First-principles data

band alignment in G0W0 (on r2SCAN's bands) predicts that the Sr3AlO4F (101) surface in I4/mcm has an IP (G0W0, most stable surface) of 6.92 eV and an E_vac − E_CBM (G0W0, most stable face) of -0.19 eV.

band alignment in G0W0 (on r2SCAN's bands) predicts that the Sn3GeS8 (0001) surface in R-3m has an IP (G0W0, most stable surface) of 7.65 eV and an electron affinity from one-shot GW of 5.80 eV.

band alignment in G0W0 (on r2SCAN's bands) gives the Sr2AlSi2O6N (001) surface in P-421m an IP (G0W0, most stable surface) of 4.14 eV and an E_vac − E_CBM (G0W0, most stable face) of -2.62 eV.

band alignment in G0W0 (on r2SCAN's bands) gives the (110) facet of Mg3WN4 (magnesium tungsten nitride) in Pmc21 an IP (G0W0, most stable surface) of 5.80 eV and an electron affinity from one-shot GW of 0.76 eV.

band alignment in G0W0 (on r2SCAN's bands) gives the (100) surface of Cs12HfSiTe2F16 in P4/mmm (remark: the crystal distorts in a learned potential) an IP (G0W0, most stable surface) of 3.38 eV and an electron affinity from one-shot GW of -1.22 eV.

band alignment in G0W0 (on r2SCAN's bands) gives the (010) facet of LaAcN2 (lanthanum actinium nitride) in Pna21 an IP (G0W0, most stable surface) of 2.69 eV and an electron affinity from one-shot GW of 1.11 eV.

band alignment in G0W0 (on r2SCAN's bands) gives the NaLi2SF (100) surface in I4/mcm an IP (G0W0, most stable surface) of 5.79 eV and an E_vac − E_CBM (G0W0, most stable face) of -0.40 eV.

band alignment in G0W0 (on r2SCAN's bands) gives the Na6Mg(SO4)4 (2-12) surface in P1 (remark: a learned potential puts a cut that couldn't be used 0.18 J/m² lower) an IP (G0W0, most stable surface) of 9.48 eV and an electron affinity from one-shot GW of 0.07 eV.

band alignment in G0W0 (on r2SCAN's bands) gives the (100) surface of BaSi2O5 in Pnma an IP (G0W0, most stable surface) of 7.13 eV and an E_vac − E_CBM (G0W0, most stable face) of -0.93 eV.

band alignment in G0W0 (on r2SCAN's bands) predicts that the Cs3Al2H3F6 (10-10) surface in P63/m has an IP (G0W0, most stable surface) of 7.19 eV and an E_vac − E_CBM (G0W0, most stable face) of -0.02 eV.

band alignment in G0W0 (on r2SCAN's bands) predicts that the (0001) facet of Na2Ba4O5 (sodium barium oxide) in P-3m1 (remark: about 0.7 eV more on a face of like energy) has an IP (G0W0, most stable surface) of 3.85 eV and an electron affinity from one-shot GW of -0.39 eV.

band alignment in G0W0 (on r2SCAN's bands) gives the CsMgScSe2S (010) surface in Cmcm an IP (G0W0, most stable surface) of 4.39 eV and an electron affinity from one-shot GW of 0.70 eV.

band alignment in G0W0 (on r2SCAN's bands) gives the (0001) facet of K2Ba2O3 (potassium barium oxide) in R-3m an IP (G0W0, most stable surface) of 2.51 eV and an electron affinity from one-shot GW of -1.76 eV.

band alignment in G0W0 (on r2SCAN's bands) gives the (10-14) facet of KYO2 (potassium yttrium oxide) in R-3m an IP (G0W0, most stable surface) of 5.77 eV and an electron affinity from one-shot GW of -0.78 eV.

band alignment in G0W0 (on r2SCAN's bands) predicts that the K2Ge(PO4)2 (0001) surface in P-3 has an IP (G0W0, most stable surface) of 7.24 eV and an E_vac − E_CBM (G0W0, most stable face) of -0.68 eV.

band alignment in G0W0 (on r2SCAN's bands) gives the (100) facet of Li2PbZnS4 (lithium lead zinc sulfide) in I-4 an IP (G0W0, most stable surface) of 6.85 eV and an electron affinity from one-shot GW of 4.30 eV.